Simulation summary

Ti<sub>8</sub>NiZn<sub>3</sub> in P4/mmm was studied in r2SCAN+rVV10, where its atomic volume equals 15.5 A^3/atom.
Within DFT-PBEsol, Al<sub>4</sub>GaNP<sub>4</sub> in Imm2 (+2% uniaxial strain along [001], other dimensions held) is found to have a computed E<sub>gap</sub> of 0.42 eV.
Within DFT (r2SCAN), YGa3 in Pm-3m (-3% biaxial strain in the (001) plane) (remark: without LO-TO splitting) is found to have a top zone-centre optical mode of 233 cm⁻¹.
Within LDA+U, Eu<sub>2</sub>Zn<sub>2</sub>GeSn in P-6m2 is found to have a density of states within about 0.2 eV of the Fermi energy of 0.227 states/eV per atom, a spin polarization near E<sub>F</sub> of 41.87 % and a maximum atom-resolved spin moment of 6.733 Bohr magnetons.
FeIr<sub>4</sub>In<sub>3</sub> in P4/mmm (+1.2% biaxial strain in the (001) plane) was studied in DFT-PBEsol, where its (001) out-of-plane strain equals -1.714 %.
Within PET-OMAD-S+D3(BJ) (machine-learned potential), InSbSSe<sub>2</sub> in P3m1 is found to have an elastic tensor component C<sub>44</sub> of 16.70 GPa and a Poisson's ratio from the Hill-averaged bulk and shear moduli of 0.311.
MgCu2SiSe4 in Pmn21 (-1% uniaxial strain along [010]) was studied in hybrid DFT (HSE06), where its computed E<sub>g</sub> (direct) equals 2.164 eV.
HfTaAl in P6<sub>3</sub>/mmc was studied in DFT-PBEsol, where its atomic volume equals 17.9 A^3/atom.